Calculated properties

Formula  Space group  Theory  Result
Nb₆Rh₂Ta  C2/m  DFT-r2SCAN  ħω_p 4.07 eV; rms Fermi velocity ⟨v_F²⟩^(1/2) 3.87 ×10⁵ m/s; resistivity–mean free path product (ρλ) 12.9 ×10⁻¹⁶ Ω m²; minimum plasma energy ħω_p 3.97 eV; maximum plasma frequency 4.12 eV; ρλ product along the best axis 12.3 ×10⁻¹⁶ Ω m²
Ba₂GaSn₃  Pmm2  DFT-r2SCAN  ħω_p 3.85 eV; rms Fermi velocity ⟨v_F²⟩^(1/2) 5.85 ×10⁵ m/s; resistivity–mean free path product (ρλ) 20.9 ×10⁻¹⁶ Ω m²; minimum plasma energy ħω_p 2.44 eV; maximum plasma frequency 4.92 eV; ρλ product along the best axis 13.8 ×10⁻¹⁶ Ω m²
MgAg6Sn2  P42/mnm  DFT-r2SCAN  ħω_p 5.53 eV; rms Fermi velocity ⟨v_F²⟩^(1/2) 9.01 ×10⁵ m/s; resistivity–mean free path product (ρλ) 15.0 ×10⁻¹⁶ Ω m²; minimum plasma energy ħω_p 5.44 eV; maximum plasma frequency 5.70 eV; ρλ product along the best axis 14.6 ×10⁻¹⁶ Ω m²
LaNi2Pt  R-3m  DFT-r2SCAN  ħω_p 4.51 eV; rms Fermi velocity ⟨v_F²⟩^(1/2) 4.10 ×10⁵ m/s; resistivity–mean free path product (ρλ) 10.5 ×10⁻¹⁶ Ω m²; minimum plasma energy ħω_p 2.71 eV; maximum plasma frequency 5.18 eV; ρλ product along the best axis 7.89 ×10⁻¹⁶ Ω m²
Mo₄Nb₃W₂  P3̄m1  DFT-r2SCAN  ħω_p 6.68 eV; rms Fermi velocity ⟨v_F²⟩^(1/2) 7.92 ×10⁵ m/s; resistivity–mean free path product (ρλ) 9.16 ×10⁻¹⁶ Ω m²; minimum plasma energy ħω_p 6.27 eV; maximum plasma frequency 6.88 eV; ρλ product along the best axis 8.79 ×10⁻¹⁶ Ω m²
NiSn₂Y  Immm  DFT-r2SCAN  ħω_p 3.77 eV; rms Fermi velocity ⟨v_F²⟩^(1/2) 5.41 ×10⁵ m/s; resistivity–mean free path product (ρλ) 20.0 ×10⁻¹⁶ Ω m²; minimum plasma energy ħω_p 2.75 eV; maximum plasma frequency 4.21 eV; ρλ product along the best axis 16.1 ×10⁻¹⁶ Ω m²
BaRh2In2  Fddd  DFT-r2SCAN  ħω_p 1.03 eV; rms Fermi velocity ⟨v_F²⟩^(1/2) 3.31 ×10⁵ m/s; resistivity–mean free path product (ρλ) 174 ×10⁻¹⁶ Ω m²; minimum plasma energy ħω_p 0.87 eV; maximum plasma frequency 1.20 eV; ρλ product along the best axis 123 ×10⁻¹⁶ Ω m²
Au₈YZn₂  C2/m  DFT-r2SCAN  ħω_p 4.73 eV; rms Fermi velocity ⟨v_F²⟩^(1/2) 8.57 ×10⁵ m/s; resistivity–mean free path product (ρλ) 19.8 ×10⁻¹⁶ Ω m²; minimum plasma energy ħω_p 4.40 eV; maximum plasma frequency 5.01 eV; ρλ product along the best axis 18.1 ×10⁻¹⁶ Ω m²
B₁₂KSr  Fm3̄m  DFT-r2SCAN  ħω_p 3.73 eV; rms Fermi velocity ⟨v_F²⟩^(1/2) 7.09 ×10⁵ m/s; resistivity–mean free path product (ρλ) 25.2 ×10⁻¹⁶ Ω m²
HfIrPt2  P4/mmm  DFT-r2SCAN  ħω_p 4.58 eV; rms Fermi velocity ⟨v_F²⟩^(1/2) 4.41 ×10⁵ m/s; resistivity–mean free path product (ρλ) 11.8 ×10⁻¹⁶ Ω m²; minimum plasma energy ħω_p 4.34 eV; maximum plasma frequency 5.02 eV; ρλ product along the best axis 9.32 ×10⁻¹⁶ Ω m²
La₂Pt  C2/m  DFT-r2SCAN  ħω_p 2.84 eV; rms Fermi velocity ⟨v_F²⟩^(1/2) 3.32 ×10⁵ m/s; resistivity–mean free path product (ρλ) 21.8 ×10⁻¹⁶ Ω m²; minimum plasma energy ħω_p 2.31 eV; maximum plasma frequency 3.28 eV; ρλ product along the best axis 17.4 ×10⁻¹⁶ Ω m²
CoIr₂Nb  Amm2  DFT-r2SCAN  ħω_p 3.27 eV; rms Fermi velocity ⟨v_F²⟩^(1/2) 3.76 ×10⁵ m/s; resistivity–mean free path product (ρλ) 19.1 ×10⁻¹⁶ Ω m²; minimum plasma energy ħω_p 3.13 eV; maximum plasma frequency 3.49 eV; ρλ product along the best axis 15.8 ×10⁻¹⁶ Ω m²
ScAu2Zn2Ga  P-3m1  DFT-r2SCAN  ħω_p 5.36 eV; rms Fermi velocity ⟨v_F²⟩^(1/2) 7.41 ×10⁵ m/s; resistivity–mean free path product (ρλ) 13.7 ×10⁻¹⁶ Ω m²; minimum plasma energy ħω_p 5.26 eV; maximum plasma frequency 5.55 eV; ρλ product along the best axis 13.4 ×10⁻¹⁶ Ω m²
B₆HfTa₂  P6/mmm  DFT-r2SCAN  ħω_p 7.64 eV; rms Fermi velocity ⟨v_F²⟩^(1/2) 9.35 ×10⁵ m/s; resistivity–mean free path product (ρλ) 8.08 ×10⁻¹⁶ Ω m²; minimum plasma energy ħω_p 7.55 eV; maximum plasma frequency 7.83 eV; ρλ product along the best axis 7.60 ×10⁻¹⁶ Ω m²
AuTl₂  I4/mcm  DFT-r2SCAN  ħω_p 5.24 eV; rms Fermi velocity ⟨v_F²⟩^(1/2) 9.00 ×10⁵ m/s; resistivity–mean free path product (ρλ) 17.4 ×10⁻¹⁶ Ω m²; minimum plasma energy ħω_p 4.56 eV; maximum plasma frequency 5.55 eV; ρλ product along the best axis 16.0 ×10⁻¹⁶ Ω m²
Hf₂Te₃  P2₁/m  r²SCAN+rVV10  ħω_p 1.00 eV; rms Fermi velocity ⟨v_F²⟩^(1/2) 2.46 ×10⁵ m/s; resistivity–mean free path product (ρλ) 136 ×10⁻¹⁶ Ω m²; minimum plasma energy ħω_p 0.65 eV; maximum plasma frequency 1.17 eV; ρλ product along the best axis 98.1 ×10⁻¹⁶ Ω m²